We ran r2SCAN meta-GGA on ordered CaIn0.25Ga0.75 [Pmm2, orthorhombic] and found that its volume is 27 Å3/atom.

We ran r²SCAN+rVV10 on C10H20Cl2N4Pd [P21/c] and found that its volume is 9 Å3/atom.

When K2LiAgSe2 [Ibam] is calculated with r²SCAN+rVV10, the volume is 25 Å3/atom.

When ZnMnSnSe4 [Imma, orthorhombic] is calculated with r2SCAN meta-GGA, the volume is 24 Å3/atom.

When Hf8C3N2 [C2/m, monoclinic] is calculated with r2SCAN meta-GGA, the volume is 15 Å3/atom.

When Cs3CaSn2F9 [P-3m1, trigonal] is calculated with r2SCAN meta-GGA, the volume is 20 Å3/atom.

We ran r2SCAN meta-GGA on VWPd4 [P4/mmm, tetragonal] and found that its volume is 15 Å3/atom.

We ran r2SCAN meta-GGA on V2FeB2 [P4/mbm, tetragonal] and found that its volume is 9 Å3/atom.